{"formula": "MgZnSe2", "sg": "P3m1", "case": "(10-10) surface, ending in MgSe over ZnSe, from the bulk band edges", "xc": "HSE06", "ionization potential (IP) [eV]": 6.23}
{"formula": "NbSbF10", "sg": "P-1, triclinic", "case": "(001) surface plane, outermost layer F, subsurface F, from the bulk band edges", "xc": "r²SCAN+rVV10", "ionization potential (IP) [eV]": 11.11}
{"formula": "HoFeO3", "sg": "Pnma, orthorhombic", "case": "(121) surface plane, outermost layer O, subsurface 2 O, O and O, from the bulk band edges", "xc": "r²SCAN+U", "remark": "4f levels left out", "ionization potential (IP) [eV]": 6.61}
{"formula": "ZrTiO4", "sg": "P2/c", "case": "(10-1) surface, ending in O over ZrTiO2, from the bulk band edges", "xc": "r²SCAN", "ionization potential (IP) [eV]": 7.34}
{"formula": "KSb2(PO4)(SO4)2", "sg": "P-1", "case": "(011) surface, ending in K over O, from the bulk band edges", "xc": "HSE06", "ionization potential (IP) [eV]": 6.91}
{"formula": "CaMn(CO3)2", "sg": "R-3, rhombohedral", "case": "(0001) surface plane, outermost layer half a layer of Ca, subsurface CO3, from the bulk band edges", "xc": "r²SCAN+U", "ionization potential (IP) [eV]": 5.07}
{"formula": "SrS3", "sg": "Aea2, orthorhombic", "case": "(011) surface plane, outermost layer S, subsurface 2 S, from the bulk band edges", "xc": "HSE06", "ionization potential (IP) [eV]": 4.85}
{"formula": "FeAlF6", "sg": "R-3", "case": "(10-14) surface, ending in F over F and FeAlF2, from the bulk band edges", "xc": "HSE06", "ionization potential (IP) [eV]": 13.07}
{"formula": "anti-Ruddlesden-Popper Sr4P2O", "case": "(101) surface plane, outermost layer SrO, subsurface Sr, from the bulk band edges", "xc": "r²SCAN+rVV10", "ionization potential (IP) [eV]": 2.45}
{"formula": "C10H15CaNO9P2", "sg": "P-1, triclinic", "case": "(001) surface plane, outermost layer H, subsurface O, from the bulk band edges", "xc": "HSE06", "ionization potential (IP) [eV]": 7.46}
{"formula": "CsLa(SO4)2", "sg": "P21/c, monoclinic", "case": "(10-1) surface plane, outermost layer half a layer of O, subsurface half a layer of O, half a layer of O, S, half a layer of O, CsLaO, S, O, O, O, O, O, O, S, CsLaO and 2 O, from the bulk band edges", "xc": "HSE06", "ionization potential (IP) [eV]": 8.57}
{"formula": "Ca4MgSe5", "sg": "R-3m, rhombohedral", "case": "(10-110) surface plane, outermost layer Ca4MgSe5, subsurface Ca4MgSe5, from the bulk band edges", "xc": "HSE06", "ionization potential (IP) [eV]": 5.18}
{"formula": "BaGa(BO3)F2", "sg": "P63/m, hexagonal", "case": "(0001) surface plane, outermost layer GaBO3, subsurface F, from the bulk band edges", "xc": "HSE06", "ionization potential (IP) [eV]": 8.58}
{"formula": "Cs2Li2GeO4", "sg": "P-1, triclinic", "case": "(001) surface plane, outermost layer Cs, subsurface O, from the bulk band edges", "xc": "HSE06", "ionization potential (IP) [eV]": 3.92}
{"formula": "Cu2InAlS4", "sg": "I-4, tetragonal", "case": "(101) surface plane, outermost layer Cu, subsurface S, from the bulk band edges", "xc": "HSE06", "ionization potential (IP) [eV]": 6.09}
{"formula": "Zr2TiSe6", "sg": "C2/m", "case": "(20-1) surface, ending in 3 Se over Zr2Ti, from the bulk band edges", "xc": "HSE06", "ionization potential (IP) [eV]": 5.89}